CdSe2TeZn2 (P3m1); GGA-PBEsol; min. optical phonon freq. at Γ (imag. as negative): 29.44 1/cm